Simulation summary

a-In-Ga-O (cation ratio In:Ga = 1:5), O atom (bonded to 2 In and 1 Ga; 2.63 Å from the defect) at interstitial H (charge -1; as H on metal; nearest metals Ga at 1.7 Å, In at 1.8 Å, Ga at 2.3 Å, In at 2.8 Å and Ga at 3.6 Å) by r²SCAN (remark: such values missed their lab check; a learned potential made the glass; usually not the lowest form at this charge) -> C_Q(¹⁷O) 4.23 MHz, EFG asymmetry parameter η 0.40
amorphous InGaZnO_x (In/Ga/Zn molar ratio 4/1/1), O atom (neighbours In at 2.09 Å (which has 5 O), In at 2.10 Å (5 O), In at 2.13 Å (5 O), In at 2.26 Å (5 O); 2.72 Å from the defect) at an O vacancy (charge 0; the missing O was bonded to 3 In and 2 Zn; nearest metals In at 1.5 Å, In at 2.3 Å, In at 2.4 Å, Zn at 2.4 Å and Zn at 2.5 Å) by LAK on r2SCAN geometries (remark: such values missed their lab check; a learned potential made the glass) -> C_Q(¹⁷O) 2.67 MHz, EFG asymmetry parameter η 0.17
a-In-Ga-O (cation ratio In:Ga = 2:1), O atom (bonded to 2 In and 2 Ga at 1.84 to 2.43 Å), no defects, quench #4 by LAK on r2SCAN geometries (remark: such values missed their lab check; a learned potential made the glass) -> C_Q(¹⁷O) 2.78 MHz
Al(CH3)2Cl on Al/Sc-terminated Al3Sc(111) with 10.3 preadsorbed Sc atoms per nm², A = 1.16 nm² by RPBE//rev-vdW-DF2 (remark: the same calculation in rev-vdW-DF2 missed its lab check on clean surfaces; the surface itself rearranges; the program warned about an electronic state; an adsorbed state may be short-lived; it may split as it lands) -> adsorbate binding energy (negative = attractive) -2.32 eV
W on Ga's site with added F near the interface of amorphous SiO2 on amorphous InGaZnO4 (model 2), 2.5 Å into the amorphous InGaZnO4 from interface 1 by HSE06 (remark: one site in one model; includes a wider rearrangement of the stack; a lower state of another sort isn't counted; not checked against measurements) -> Eb(F) referenced to F interstitial 7.0 Å inside a-InGaZnO4, bound > 0, EF = EV of a-InGaZnO4 1.01 eV
molybdenum monophosphide (space group P-6m2), fluorine trapped by the phosphorus vacancy by PBEsol on rescaled r2SCAN geometries (remark: not checked against measurements) -> log10 of the vacancy concentration per host atom required to trap 50% of the F at 100 °C -41.5, log10 of the vacancy concentration per host atom required to trap 50% of the F at 400 °C -23.6, log10 of the vacancy concentration per host atom required to trap 50% of the F at 800 °C -15.3
the reactant complex of the gas-phase oxidative addition Rh(CH2CHCH2)(CO) + SiHCl3 → RhH(CH2CHCH2)(SiCl3)(CO), singlet by ωB97X-D3(BJ) -> Si–H separation for the bond that undergoes scission in the reaction 1.47 Å, MBO of the Si–H bond that breaks in the reaction 0.95, rhodium–silicon distance for the bond that the reaction forms 2.25 Å, Mayer bond order (MBO) of the Rh–Si bond created during the reaction 0.93, rhodium–hydrogen distance for the bond that the reaction forms 3.24 Å, Mayer bond order (MBO) of the Rh–H bond created during the reaction 0.00
the reactant complex of the gas-phase ligand exchange RuHCl(CO)3 + AlH3 → RuH2(CO)3 + AlH2Cl, singlet by ωB97M-V//ωB97X-D3(BJ) (remark: not checked against measurements) -> enthalpy change from the free reactants at 298 K -156.3 kJ mol⁻¹
individual Au adatom at the Pt(111) B-step with triangular microfacets by transition-state theory on PBEsol (remark: the same calculation in r2SCAN+rVV10 missed its lab check on barriers; only a scale, as the barrier is under 3 kT) -> intralayer hop rate per path on the terrace, 400 °C 7.9e+10 s⁻¹
an extra N atom in amorphous Ru72B28, in one cell, at the most stable site, with nearby atoms Ru 1.95, Ru 1.99, Ru 1.99, Ru 2.02, Ru 2.15 Å away, without zero-point energy by PBEsol on rescaled r2SCAN geometries (remark: not checked against measurements; a most stable site has a host atom moved to another place, and a lower one may have been missed; a learned potential made the glass) -> solution energy per atom at the energetically most favourable site, relative to N2(g) -0.06 eV
C54 TiSi2 with Mg substituted on Si sites at the (113) twin boundary, Si replaced by the solute 0.4 Å from the plane of the boundary, one solute every 0.72 nm², axes a, b, c in order of increasing length by r²SCAN (remark: not checked against measurements; the solute relaxes over 1 Å off that site) -> ΔE_seg from a substitutional site in bulk TiSi2 (negative = attractive) -0.98 eV
aluminium nitride, Zr-for-Al substitution neighboring an Al vacancy (ZrAl–VAl), charge +1, spin 3/2, about Cs symmetry, nucleus: N with 3 Al at 1.89 to 1.94 Å and 1 Zr at 2.93 Å, 3.55 Å from the atom with the most spin by HSE06 (remark: the ground state is unsure) -> isotropic hyperfine parameter A_iso of ¹⁴N 9.60 MHz, nitrogen-14 anisotropic hyperfine parameter (A∥ − a)/2 12.2 MHz, CQ(¹⁴N) 5.20 MHz, EFG asymmetry parameter η 0.09, spin density integrated over the atom's Voronoi cell 0.814 electrons, spin-up minus spin-down s occupation in the atom's PAW sphere 0.020 electrons